Calculated properties

formula; symmetry; theory; result
Mg9In2Bi; #123; r²SCAN; worst-axis resistivity scaling figure of merit ρ0 × λ 14.3 ×10⁻¹⁶ Ω m²
Zr3Co2Pd; #123; r²SCAN; worst-axis resistivity scaling figure of merit ρ0 × λ 31.0 ×10⁻¹⁶ Ω m²
YFe11Si; #12; r²SCAN; "worst-axis resistivity scaling figure of merit ρ0 × λ 17.6 ×10⁻¹⁶ Ω m²; degree of transport spin polarisation 62 %"
LaCuAuSi2; I-4m2; r²SCAN; worst-axis resistivity scaling figure of merit ρ0 × λ 18.4 ×10⁻¹⁶ Ω m²
WMo4Al; #12; r²SCAN; worst-axis resistivity scaling figure of merit ρ0 × λ 17.2 ×10⁻¹⁶ Ω m²
Mg2HfNi9; #166; r²SCAN; "worst-axis resistivity scaling figure of merit ρ0 × λ 16.1 ×10⁻¹⁶ Ω m²; degree of transport spin polarisation 19 %"
Sc8PSe3S4; #166; r²SCAN; worst-axis resistivity scaling figure of merit ρ0 × λ 19.5 ×10⁻¹⁶ Ω m²
LaIrCuSi2; #119; r²SCAN; worst-axis resistivity scaling figure of merit ρ0 × λ 18.4 ×10⁻¹⁶ Ω m²
SrIrO3; #15; r²SCAN; "worst-axis resistivity scaling figure of merit ρ0 × λ 30.2 ×10⁻¹⁶ Ω m²; degree of transport spin polarisation -99 %"
Ba2Pd4In3Sn; #115; r²SCAN; worst-axis resistivity scaling figure of merit ρ0 × λ 37.3 ×10⁻¹⁶ Ω m²
NbNiIn; #107; r²SCAN; worst-axis resistivity scaling figure of merit ρ0 × λ 12.8 ×10⁻¹⁶ Ω m²
PaCr2B6; #71; r²SCAN; worst-axis resistivity scaling figure of merit ρ0 × λ 20.4 ×10⁻¹⁶ Ω m²
ZrPd4In3; P4/mmm; r²SCAN; worst-axis resistivity scaling figure of merit ρ0 × λ 13.8 ×10⁻¹⁶ Ω m²
MgAu2In; #6; r²SCAN; worst-axis resistivity scaling figure of merit ρ0 × λ 12.4 ×10⁻¹⁶ Ω m²
LaY2Mg3Rh2Pt; #38; r²SCAN; worst-axis resistivity scaling figure of merit ρ0 × λ 31.8 ×10⁻¹⁶ Ω m²
Ni2GaAs; #14; r²SCAN; worst-axis resistivity scaling figure of merit ρ0 × λ 20.7 ×10⁻¹⁶ Ω m²
K2CrPN4; #82; r²SCAN; "worst-axis resistivity scaling figure of merit ρ0 × λ 430 ×10⁻¹⁶ Ω m²; degree of transport spin polarisation 100 %"
RuCu2Zn5; #139; r²SCAN; worst-axis resistivity scaling figure of merit ρ0 × λ 20.4 ×10⁻¹⁶ Ω m²
Pd5In; C2/m; r²SCAN; worst-axis resistivity scaling figure of merit ρ0 × λ 14.7 ×10⁻¹⁶ Ω m²
Ti4Co5Ga; P4/mmm; r²SCAN; "worst-axis resistivity scaling figure of merit ρ0 × λ 23.5 ×10⁻¹⁶ Ω m²; degree of transport spin polarisation 61 %"
MoNiAs; #62; r²SCAN; "worst-axis resistivity scaling figure of merit ρ0 × λ 23.0 ×10⁻¹⁶ Ω m²; degree of transport spin polarisation -9 %"
Mn3GeC; #140; r²SCAN; "worst-axis resistivity scaling figure of merit ρ0 × λ 40.7 ×10⁻¹⁶ Ω m²; degree of transport spin polarisation -64 %"
Y6Zn5Si; #65; r²SCAN; worst-axis resistivity scaling figure of merit ρ0 × λ 27.2 ×10⁻¹⁶ Ω m²
CaY2ScAs4; #10; r²SCAN; worst-axis resistivity scaling figure of merit ρ0 × λ 31.2 ×10⁻¹⁶ Ω m²